cubic Fe [Fm-3m, No. 225], +1.5% strain applied along the [111] axis / LDA (remark: doubtful) / magnetic moment per atom 0.00 Bohr magnetons per atom; vs experiment: unstrained Fe (bcc, Im-3m): saturation moment per atom = 2.219 μB
tetragonal SrMnP [P4/nmm, No. 129], under an applied pressure of 4.5 GPa / LDA / magnetic moment per atom 0.45 Bohr magnetons per atom
MnCoPd2Cu8 [I4mm] / GGA-PBEsol / magnetic moment per atom 0.44 Bohr magnetons per atom
tetragonal RuFe<sub>2</sub>ZnC [P4/mmm, No. 123], +3.6% strain applied along the [001] axis / r²SCAN / magnetic moment per atom 0.88 Bohr magnetons per atom